DFT results

r2SCAN+rVV10 predicts that wurtzite AlN with Si on 6.25% of the cation sites and compensating vacancies on 2.08% of the cation sites ((0001) film at 0% biaxial strain, one quasi-random Al44Si3N48 cell) has an Al effective coordination number of 4.0, a d_mean(Al), bond length of 1.885 Å, a Si effective coordination number of 3.9, a d_mean(Si), bond length of 1.764 Å, a N effective coordination number of 3.9 and a d_mean(N), bond length of 1.875 Å.

ωB97M-V//ωB97X-D3(BJ) gives the gas-phase Cl-loss channel [MgClBr]⁺ → [MgBr]⁺ + Cl (remark: not checked against measurements) a fragmentation energy at 0 K of 1.64 eV.

ωB97M-V without VV10//ωB97X-D3(BJ) gives gaseous Cu(NH2)(acac) (name: (acetylacetonato)(amido)copper) (remark: not checked against measurements) a mean static electronic polarizability volume α′ of 17.5 Å^3.

scalar-relativistic CCSD(T) gives a pair of neutral Cd and Xe atoms in vacuum (collision: head-on, energy: CM frame, electronic state: lowest found) (remark: not checked against measurements) a classical turning point at 1 eV of 2.717 Å, a classical turning point at 3 eV of 2.319 Å, a classical turning point at 10 eV of 1.914 Å, a classical turning point at 30 eV of 1.583 Å, a classical turning point at 100 eV of 1.259 Å and a classical turning point at 300 eV of 1.002 Å.

r2SCAN+rVV10 gives a single Au atom adsorbed on TiN(111) with a monolayer of NH in the positions the next N layer would occupy (remark: an idealized termination) a nearest-neighbour distance to H at the saddle point for the most facile hop of 2.07 Å, a height above the topmost atom of the clean surface at the saddle point of the lowest-barrier hop of 1.71 Å, a net Bader charge at the saddle point of the lowest-energy hopping path of -0.56 e and an abs(μ_spin) on the adatom (Hirshfeld, easiest-hop saddle) of 0.00 μ_B.

rev-vdW-DF2//r2SCAN+rVV10 predicts that the reaction HfCp(NMe2)3 → Hf(C5H5)(NMe2)2* + NMe2* (HfCp(NMe2)3 = (cyclopentadienyl)tris(dimethylamido)hafnium) at a full inhibitor layer of ethanol (bound by EtOH → C2H5O* + ½ H2; 5.7 per nm²), less one molecule per cell, on clean (0001) surface of ruthenium (simulation cell cross-section 1.57 nm²) (remark: not checked against measurements; a product has no bond to the surface, and might desorb; the inhibitors move aside, over an unknown barrier) has a reaction energy from the separated reactants to the adsorbed products of -0.83 eV.

rev-vdW-DF2 predicts that the reaction CpH* → (Cp)* + H* on Si-terminated TiSi(210) (axes b < c < a) (remark: the saddle is mainly another motion than the bond's breaking) has a TS C···H distance (bond cleavage) of 1.13 Å, an abs(ν_imag) at the TS, rigid slab of 218 1/cm, a net charge on the adsorbate at the saddle point (Bader partitioning) of -0.36 e and a ZPVE correction to the forward barrier height of -0.02 eV.

optB88-vdW//rev-vdW-DF2 gives the reaction CCN* → C2* + N* on Si-terminated IrSi(011) (axes b < a < c) (remark: the same calculation in rev-vdW-DF2 missed its lab check; a much lower path may exist) an intrinsic activation energy of the surface step, from the adsorbed reactant of 2.72 eV.

optB88-vdW//rev-vdW-DF2 gives the reaction AlCpI* → Al(Cp)* + I* on Al-terminated Al3Ti(110) (remark: this method puts whole depositions too far uphill) a surface reaction energy ΔE, each adsorbate in its own cell of 0.12 eV.

ωB97X-D3(BJ) predicts that gaseous CH2Cl⁺ (singlet, cation of: chloromethyl radical) has a mode 1 harmonic frequency (6 modes sorted low to high) of 1053 1/cm, a mode 2 harmonic frequency (6 modes sorted low to high) of 1087 1/cm, a mode 3 harmonic frequency (6 modes sorted low to high) of 1172 1/cm, a mode 4 harmonic frequency (6 modes sorted low to high) of 1490 1/cm, a mode 5 harmonic frequency (6 modes sorted low to high) of 3112 1/cm and a mode 6 harmonic frequency (6 modes sorted low to high) of 3246 1/cm.

hybrid DFT (HSE06) gives a Ru interstitial defect in monoclinic hafnium oxide (P21/c, no. 14) (charge -1, spin 1/2, about C1 symmetry, nucleus: Hf with 7 O at 2.04 to 2.24 Å, 4.48 Å from the atom with the most spin) (remark: hardly checked against measurements for such a metal; this charge is never the stable one; the isotropic part lacks core polarization) a ¹⁷⁷Hf A-tensor eigenvalue of smallest magnitude of 19.9 MHz, a ¹⁷⁷Hf HFC principal value Aii (second largest in magnitude) of 20.1 MHz and a hafnium-177 hyperfine interaction tensor eigenvalue farthest from zero of 25.4 MHz.

DFT (PBEsol) gives Y5S7 (C2/m, no. 12) (relaxed using the r2SCAN functional, b the shortest axis and a the longest) a ρ·λ (constant-MFP model, with ρ taken as 3/Tr σ) of 63.7 ×10⁻¹⁶ Ω m².

B2GP-PLYP-D3(BJ)//ωB97X-D3(BJ) gives dissociative electron capture by Zr(SH)3 in the gas phase giving Zr(SH)2 + SH⁻ (remark: not checked against measurements; a ground state's spin is unsure) a thermochemical onset at 0 K of 1.87 eV.

harmonic transition-state theory on rev-vdW-DF2 gives dissociation of adsorbed CH2 into CH* and H* on Si-terminated C54 TiSi2(111) (remark: this method missed its lab check on barriers) a log10 of the forward rate constant in s⁻¹ at 200 °C of 7.4, a log10 of the forward rate constant in s⁻¹ at 300 °C of 8.4, a log10 of the forward rate constant in s⁻¹ at 400 °C of 9.1 and a log10 of the site-normalized backward rate constant in s⁻¹ at unit coverages, 300 °C of 7.2.

ωB97X-D3(BJ) predicts that the gas-phase abstraction Rh(C2H4)2(acac) + CH3 → Rh(CH3C(O)CHC(CH2)O)(C2H4)2 + CH4 (acac: acetylacetonate) has a q_Hirshfeld(Rh) in product 1 of 0.36 e, a newly formed C–H bond distance in product 2 of 1.10 Å, a Mayer bond order (MBO) of the newly formed C–H bond in the second product of 1.00 and a Hirshfeld charge at the C center of the second product of -0.17 e.

PBE0-D3(BJ)/SMD//B3LYP-D4 predicts that the aqueous cleavage of the Si-O bond of SiF3-OSi(OH)3 (a cluster model of SiO2) by OH⁻ (3 further explicit waters, etchant at 1 mol/L, associative path) (remark: this method missed its lab check) has a reactant-complex free energy at 25 °C, referenced to the free reactants of -25.6 kJ mol⁻¹, a Gibbs free energy of the first intermediate (adduct) relative to the separated reactants at 25 °C of -83.2 kJ mol⁻¹, a free energy of the second transition state (formation of the Si–O bond) relative to the isolated reactants at 25 °C of -41.4 kJ mol⁻¹, a relative Gibbs energy of the adduct INT2 (25 °C, separated reactants as zero) of -48.0 kJ mol⁻¹, a relative Gibbs energy of transition state 3 (Si-O cleavage and 3 H transfers, separated reactants = 0, 25 °C) of -14.4 kJ mol⁻¹ and a ΔGPC relative to isolated reactants (T = 25 °C) of -74.7 kJ mol⁻¹.

PBEsol ΔSCF on r2SCAN+rVV10 geometries gives a C atom (in C3H8HfN; bonded to 3 H and C) of the adsorbed product of the step O-H* + (O)2Hf(NEtMe)2* → (O)3Hf(NEtMe)* + HNEtMe (earlier: Hf(NEtMe)4 binds at O-H and loses NEtMe as HNEtMe, then the grafted group loses NEtMe as HNEtMe to another O-H) on amorphous SiO2 with 4.1 OH groups/nm² (coverage 0.69 × 10¹⁴ cm⁻²) (remark: not checked against measurements; one small patch, and a learned potential made the glass; the surface is metastable, as it has a lower form; the product may have lower forms) a shift in C 1s binding energy from that of C bonded to 3 H and another C in tetrakis(ethylmethylamino)hafnium vapour of 0.33 eV.

DFT (r2SCAN) predicts that interstitial B at the Σ3 (112)[1-10] symmetric tilt grain boundary in L12 Al3Sc (one solute atom per 1.64 nm²) (remark: not checked against measurements; the host has moments that may be an artifact; the cut leaves faces that lie above the crystal's plain ones) has a solute-induced change in the work of separation per solute atom in the Rice-Wang model, lowest-energy site on either fracture surface (negative = embrittling) of -0.47 eV, a ΔW_sep (solute at its lowest-energy fracture-surface site) of -0.05 J/m2 and a segregation energy at the free surface for the solute in its preferred site on either fracture surface, zero at an interstitial site in bulk Al3Sc (negative = segregates) of -1.68 eV.

r2SCAN+rVV10 predicts that the reaction Si-H* + MoOCl4 → Si-(MoOCl4·H)* on (0001)-oriented 4H-SiC whose topmost Si atoms each carry one chemisorbed H (simulation cell cross-section 0.98 nm²) (remark: this method missed its lab check on barriers; an electron probably moves on adsorption; on the hexagonally stacked one of this polytype's two terraces) has an energy barrier with respect to the adsorbed state of 1.62 eV.

hybrid DFT (HSE06) predicts that wurtzite-structure GaN with 6.25% cation-site occupancy by germanium and 2.08% charge-compensating metal-site vacancies (zero pressure, one Ga44Ge3N48 SQS, single-domain state) (remark: not checked against measurements) has a C11 of 353 GPa, a C12 of 127 GPa, a C13 of 93 GPa, a C33 of 385 GPa and a C44 of 97 GPa.

r2SCAN+rVV10 gives the ligand transfer F* + Zn(CH3)2 → CH3* + ZnF(CH3), which hands CH3 to a top Al atom (originally bonded to 6 F) on 6-fold site of α-AlF3(01-12) (1.92 nm^2 surface supercell) (remark: this method missed its lab check on barriers; a higher saddle may lie on the way; a lower path may exist; the barrier may be largely the molecule's release from another site; the saddle may be that of another motion) a reaction barrier with respect to the adsorbed reactant of 2.17 eV, a transition-state energy vs. reactants at infinite separation of 1.00 eV, a reverse barrier height referenced to the adsorbed products of 0.66 eV and an overall barrier including desorption (largest rise from any state to a later one) of 2.17 eV.

r2SCAN with spin–orbit coupling + Boltzmann transport with a constant mean free path predicts that Pd3Bi2S2 (I213, no. 199) (cell and coordinates from the r²SCAN meta-GGA) (remark: not checked against measurements) has an orbital contribution to the transverse MR ratio (3-axis avg., B·λ = 100 T·nm) of 2.1 %, an orbital contribution to the transverse MR ratio (3-axis avg., B·λ = 1000 T·nm) of 50 %, an orbital magnetoresistance with field parallel to current (average of three axes, B times mean free path = 100 T nm) of 1.4 % and an orbital magnetoresistance with field parallel to current (average of three axes, B times mean free path = 1000 T nm) of 23 %.

ωB97M-V//ωB97X-D3(BJ) predicts that gaseous WCl5⁻ (triplet, anion of: tungsten pentachloride) (remark: the singlet is spin-contaminated, so the true gap is probably about twice this) has a relative electronic energy of the singlet (triplet = 0) of 0.34 eV.

r2SCAN+rVV10 predicts that a free-standing (100) film of 7 cation layers cut from cubic (fluorite, Fm-3m) CeO2 (bare) (remark: the same calculation in HSE06 missed its lab check; the k-mesh can miss a band edge) has an ionisation energy from the bulk band edge (mean of both faces) of 7.57 eV.

optB88-vdW//rev-vdW-DF2 gives the reaction cyclo[CH(SiCl)CHCHCHCH]* → cyclo[CH(Si)CHCHCHCH]* + Cl* on Si-terminated ZrSi2(021) (axes c < a < b) (remark: the same calculation in rev-vdW-DF2 missed its lab check) an intrinsic activation energy of the surface step, from the adsorbed reactant of 0.34 eV.

HSE06 on r2SCAN geometries predicts that an O atom (bonded to 2 In and 1 Ga; 3.34 Å from the defect) at an O vacancy holding one H (charge -1; as H on metal; the missing O was bonded to 2 In and 2 Zn; nearest metals In at 1.3 Å, In at 1.7 Å, In at 2.8 Å, Zn at 3.8 Å and Ga at 3.8 Å) in amorphous InGaZnO_x (In/Ga/Zn molar ratio 3/1/2) (remark: such values missed their lab check; a learned potential made the glass; metals trap two of the electrons, and in HSE06 such forms are almost never as stable as charge +1) has a ¹⁷O C_Q of 5.19 MHz.

DFT (r2SCAN) predicts that a Ga atom (neighbours O at 1.87, 1.89, 1.90 and 1.92 Å; nearest metal In at 3.06 Å; 1.97 Å from the defect) at an O vacancy (charge +1; the missing O was bonded to 1 In, 1 Ga and 1 Zn; nearest metals Zn at 1.7 Å, Ga at 2.0 Å, In at 2.2 Å, Ga at 2.8 Å and Zn at 3.5 Å) in amorphous InGaZnO_x (In/Ga/Zn molar ratio 2/1/1) (remark: not checked against measurements; a learned potential made the glass; it may ionize in a larger cell; this method's Ga and In couplings were 30 to 70% too small in two measured radicals; the isotropic part lacks core polarization; this form is never the stable one in HSE06) has a ⁶⁹Ga isotropic hyperfine coupling constant of 93.0 MHz, a smallest-magnitude principal value of the ⁶⁹Ga hyperfine tensor of 84.0 MHz, a ⁶⁹Ga hyperfine tensor eigenvalue of second-largest magnitude of 86.0 MHz and a ⁶⁹Ga HFC tensor principal value of greatest magnitude of 110 MHz.

DFT (r2SCAN) predicts that an O atom (bonded to 2 In and 1 Ga; 3.08 Å from the defect) at an O vacancy (charge +2; the missing O was bonded to 3 Ga; nearest metals Ga at 1.7 Å, Ga at 2.1 Å, Ga at 2.7 Å, Ga at 2.7 Å and In at 3.3 Å) in amorphous InGaZnO4 (cooled at 3 K/ps) (remark: not checked against measurements; a learned potential made the glass; includes a lasting rearrangement of the glass; without the cell's charged background, about 0.2 eV higher per unit of positive charge; with the core hole its sign may differ) has an O 1s binding energy shift without final-state effects, relative to the O average in the defect-free film of -0.79 eV and a ΔEB(O 1s, initial state) with respect to the same site in the defect-free cell of 0.07 eV.

RPBE gives the Pd self-interstitial in palladium silicide (P-62m, no. 189) (remark: the same calculation in r2SCAN missed its lab check on diffusion in compounds; the crystal distorts easily, so it may depend on the cell) a basal-plane migration energy of 0.17 eV, a sum of defect formation energy and basal-plane migration barrier, stoichiometric crystal at 300 °C of 0.87 eV, a migration barrier along c of 1.13 eV and a defect formation energy plus migration barrier along the c axis, stoichiometric crystal at 300 °C of 1.83 eV.

optB88-vdW//rev-vdW-DF2 predicts that the decomposition of adsorbed CH2C to adsorbed CHC and adsorbed H on the silicon-terminated (10-11) face of hexagonal MoSi2 (remark: the same calculation in rev-vdW-DF2 missed its lab check) has an intrinsic activation energy of the surface step, from the adsorbed reactant of 1.47 eV.

DFT (LDA) gives Ge-substituted rutile TiO2 (1 Ge_Ti per 8-f.u. cell) (fully strained epitaxial (101) film on SnO2, P1 phase, ideal rutile axes) (remark: not checked against measurements) a cell parameter a of 4.706 Å, a b of 4.724 Å, a c of 2.894 Å, a volume per formula unit of 32.08 Å^3 and a largest cell-angle deviation Δθ_max from 90° of 4.2 deg.

B2GP-PLYP-D3(BJ)//ωB97X-D3(BJ) gives the gas-phase dissociative electron attachment e⁻ + Si(allyl)Cl3 → SiCl3 + allyl⁻ (remark: not checked against measurements) a thermochemical onset at 0 K of 2.82 eV.